Task: estimate the Slack's formula on r²SCAN's elastic constants result for pyrochlore Sn2Lu2O7.
Answer: lattice thermal conductivity at 300 K by Slack's formula 9.84 W/(m K)

Task: estimate the Slack's formula on r²SCAN's elastic constants result for HfC2N4 in Pbcn, No. 60.
Answer: lattice thermal conductivity at 300 K by Slack's formula 0.523 W/(m K)

Q: What does Slack's formula on r²SCAN's elastic constants give for Ga2InN3 in Cmc2_1, No. 36?
A: The lattice thermal conductivity at 300 K by Slack's formula is 12.5 W/(m K).

Q: What does Slack's formula on r²SCAN+U's elastic constants give for wolframite-type WNiO4?
A: The lattice thermal conductivity at 300 K by Slack's formula is 6.19 W/(m K).

Q: What does Slack's formula on r²SCAN's elastic constants give for zinc-blende ZnS?
A: The lattice thermal conductivity at 300 K by Slack's formula is 12.7 W/(m K).
As measured, it has a thermal conductivity of 27 W/(m K) (m-ZnS grade).

Q: What does Slack's formula on r²SCAN+U's elastic constants give for Mn2HgCuO6 in C2/m, No. 12?
A: The lattice thermal conductivity at 300 K by Slack's formula is 3.4 W/(m K).

Q: What does Slack's formula on r²SCAN's elastic constants give for CsCd4As3 in P4/mmm?
A: The lattice thermal conductivity at 300 K by Slack's formula is 1.74 W/(m K).

Q: What does Slack's formula on r²SCAN+U's elastic constants give for α-quartz-type BeF2?
A: The lattice thermal conductivity at 300 K by Slack's formula is 9.6 W/(m K).

Q: What does Slack's formula on r²SCAN+U+rVV10's elastic constants give for TiSn2O6 in P42/mnm?
A: The lattice thermal conductivity at 300 K by Slack's formula is 9.8 W/(m K).

Task: estimate the Slack's formula on r²SCAN+rVV10's elastic constants result for Ra5MoN5 in C2/m.
Answer: lattice thermal conductivity at 300 K by Slack's formula 0.617 W/(m K)

Task: estimate the Slack's formula on r²SCAN's elastic constants result for Be5Te3Se2 in C2, No. 5.
Answer: lattice thermal conductivity at 300 K by Slack's formula 11.5 W/(m K)

Task: estimate the Slack's formula on r²SCAN's elastic constants result for Ag2MgGeO4 in I-4.
Answer: lattice thermal conductivity at 300 K by Slack's formula 0.2 W/(m K)

Task: estimate the Slack's formula on r²SCAN's elastic constants result for BaAs in P-62m.
Answer: lattice thermal conductivity at 300 K by Slack's formula 1.71 W/(m K)

Q: What does Slack's formula on r²SCAN's elastic constants give for Mg3MoN4 in Pmn21?
A: The lattice thermal conductivity at 300 K by Slack's formula is 6.4 W/(m K).

Task: estimate the Slack's formula on r²SCAN's elastic constants result for Al2Si2O7 in C2/c, No. 15.
Answer: lattice thermal conductivity at 300 K by Slack's formula 13.0 W/(m K)

Q: What does Slack's formula on r²SCAN's elastic constants give for Ca4K2Si8O21 in P-1, No. 2?
A: The lattice thermal conductivity at 300 K by Slack's formula is 3.4 W/(m K).

Q: What does Slack's formula on r²SCAN's elastic constants give for InZnAsTe in R3m, No. 160?
A: The lattice thermal conductivity at 300 K by Slack's formula is 5.3 W/(m K).

Q: What does Slack's formula on r²SCAN's elastic constants give for Ge3Sb4O12 in I-43d, No. 220?
A: The lattice thermal conductivity at 300 K by Slack's formula is 5.1 W/(m K).

Q: What does Slack's formula on r²SCAN's elastic constants give for AuCuS in Cmcm, No. 63?
A: The lattice thermal conductivity at 300 K by Slack's formula is 0.23 W/(m K).

Q: What does Slack's formula on r²SCAN's elastic constants give for BeCaO2 in P3_121, No. 152?
A: The lattice thermal conductivity at 300 K by Slack's formula is 19.1 W/(m K).

Task: estimate the Slack's formula on r²SCAN's elastic constants result for Al3ScN4 in Cm, No. 8.
Answer: lattice thermal conductivity at 300 K by Slack's formula 20.1 W/(m K)

Q: What does Slack's formula on r²SCAN+rVV10's elastic constants give for Ca4TeSe3 in R3m, No. 160?
A: The lattice thermal conductivity at 300 K by Slack's formula is 0.1 W/(m K).

Task: estimate the Slack's formula on r²SCAN's elastic constants result for ULu6O12 in R-3, No. 148.
Answer: lattice thermal conductivity at 300 K by Slack's formula 3.2 W/(m K)

Task: estimate the Slack's formula on r²SCAN's elastic constants result for Lu4Ba3O9 in R3, No. 146.
Answer: lattice thermal conductivity at 300 K by Slack's formula 4.65 W/(m K)